Computed values

- (010) orthorhombic La$_3$In$_2$ surface [Immm], 11.1 Å film: mBEEF (remark: doubtful: it includes the strain energy of another functional's geometry) specific surface energy 0.92 J/m^2
- NaBaSrO6I [F-43m]: LDA (VWN) (remark: doubtful: it includes the strain energy of another functional's geometry) alloy formation enthalpy from the Fm$\bar{3}$m parent compounds NaBa$_2$O$_6$I and NaSr$_2$O$_6$I 6.320 meV atom⁻¹
- tetragonal Nb$_{14}$WFe [P4/mmm], neutral antisite Fe on the Nb sublattice (FeNb) (site 2 of 5), 32-atom cell: DFT-PBEsol density of states within about 0.4 eV of the Fermi energy 1.034 states/eV per atom
- (100) orthorhombic silver thioarsenate surface [Pmn2$_1$], 3.9 Å film: hybrid DFT (HSE06) calculated direct band gap 2.718 eV
- MoP2 [Cmc21], As substituting for Mo, 12.5% As: DFT (r2SCAN) density of states within about 0.4 eV of the Fermi energy 0.192 states/eV per atom
- Ga3PAs2 [C2], (100) surface, 17.8 Å film: DFT (LDA) (remark: doubtful: it includes the strain energy of another functional's geometry) specific surface energy 0.88 J/m^2
- Ag2TlAsS4 [I222], (010) surface, 16.9 Å film: SCAN+rVV10 (remark: doubtful: the cells may differ in a second way, such as a distortion that only some of them made, so their differences needn't come from the stated change) ionization potential (IP) 5.46 eV
- trigonal HfSnS$_2$Te$_2$ [P3m1], Cl substitutional on Te (ClTe) (site 4 of 4), 1 in 12: PET-OMat-S (machine-learned potential) (remark: doubtful: it includes the strain energy of another functional's geometry) substitution energy E$_{sub}$ -1.39 eV
- Hf8AlGa3N4 [R-3m]: DFT-PBEsol volume 15.2 Å³/atom
- monoclinic HCuTlSeO$_5$ [P2$_1$/m]: LDA+U (remark: not the ground state) largest on-site spin moment 0.000 μ_B
- rhombohedral CaCu$_4$P$_2$ [R$\bar{3}$m]: DFT (LDA) density of states within about 0.4 eV of the Fermi energy 0.188 states/eV per atom
- tetragonal Cr$_4$Sn [I4/m]: DFT (LDA) density of states within about 0.4 eV of the Fermi energy 0.799 states/eV per atom
- tetragonal CaNiPN [P4/nmm]: DFT (r2SCAN) volume 13.4 Å³/atom
- (100) tetragonal Ba$_2$Au$_5$Ga surface [I4mm], 9.8 Å film: HSE12 work function φ 3.68 eV
- monoclinic CsKO [C2/m]: GAM (remark: doubtful: it includes the strain energy of another functional's geometry) enthalpy of formation -0.76 eV per atom
- AuAsO3 [C2/m], neutral F interstitial, 30-atom cell: DFT (r2SCAN) maximum host-atom displacement 0.164 Å
- rhombohedral Eu$_2$IrPt$_3$ [R$\bar{3}$m]: DFT-PBEsol enthalpy of formation -0.88 eV per atom
- keithconnite (Pd$_{20}$Te$_7$): DFT-PBEsol enthalpy of formation -0.30 eV per atom
- (010) orthorhombic V$_5$Ir surface [Cmmm], 6.2 Å film: DFT (r2SCAN) density of states within about 0.2 eV of the Fermi energy 1.309 states/eV per atom
- BaSrFe4Se8 [P4/m]: SevenNet-0 (machine-learned potential) (remark: not the ground state) volume 24.0 Å³/atom
- GaAl4As4Sb [I-4m2]: PET-MAD-S 1.6+D3(BJ) (machine-learned potential) volume 23.8 Å³/atom
- rhombohedral TlInZrBr$_6$ [R3]: DFT (LDA) (remark: doubtful: it includes the strain energy of another functional's geometry) enthalpy of formation -1.38 eV per atom
- monoclinic Ti$_3$Pt$_5$Ag$_4$ [Cm]: DFT (LDA) density of states within about 0.4 eV of the Fermi energy 0.779 states/eV per atom
- tetragonal MgAg$_2$Cu [I$\bar{4}$m2]: DFT-PBEsol volume 15.6 Å³/atom